Simulation summary

Compound & Symmetry & Case & Method & Remark & Result \\
\hline
intermetallic Sc$_{2}$NiGa & P4/mmm & (110) surface plane, 6.8 Å slab & r2SCAN+rVV10 & - & surface energy 1.6 J/m² \\
hexagonal TbH3O3 & P63/m & (0001) surface, 7.0 Å film & DFT (PBEsol) & - & distance between the film's outermost nuclei 6.759 Å; shortest distance between two atoms 0.971 Å \\
Ga$_{4}$In$_{3}$P$_{3}$As$_{4}$ & Cm & Si dopant on a P site (site 2 of 3), 1 in every 9 substituted & r2SCAN meta-GGA & doubtful & calculated widest gap near the Fermi level 0.260 eV \\
titanium aluminum phosphide Ti$_{3}$AlP & Cmcm & - & BEEF-vdW & - & formation energy -0.6 eV per atom \\
Ag$_{2}$NaSbBr$_{6}$ & R3 & neutral interstitial Cu, simulation box of 30 atoms & r2SCAN meta-GGA & - & largest shift of a host atom 0.601 Å \\
RhNiCu2 & R-3m & - & DFT (PBEsol) & - & formation energy 0.1 eV per atom \\
strontium calcium indium nitride SrCaInN & Cmcm & (001) surface plane, 14.8 Å slab & r2SCAN meta-GGA & - & density of states within about 0.2 eV of the Fermi level 0.330 states/eV per atom \\
manganese cobalt selenide MnCo$_{2}$Se$_{6}$ & C2/m & - & r2SCAN+rVV10 & - & lowest optical phonon at the zone centre (negative if imaginary) 67.23 cm⁻¹ \\
Mg3YCu8 & Cm & neutral Cu vacancy (site 2 of 4), 36-atom cell, from the pure elements & r2SCAN+SOC & doubtful: it includes the strain energy of another functional's geometry & formation energy 1.2 eV \\
Al$_{6}$As$_{5}$Sb & Pmm2 & neutral Sb interstitial, simulation box of 48 atoms & r2SCAN+rVV10 & - & calculated widest gap near the Fermi level 0.442 eV; calculated gap between filled and empty levels 0.000 eV \\
Ca$_{3}$STe$_{2}$ & P6$_{3}$/mmc & neutral S vacancy, simulation box of 36 atoms & r2SCAN+D3(BJ)+SOC & - & calculated widest gap near the Fermi level 1.076 eV; calculated gap between filled and empty levels 0.528 eV \\
Y4Ag & I4/mmm & (101) surface, 3.5 Å film & SevenNet-l3i5 (machine-learned potential) & - & surface energy 0.7 J/m² \\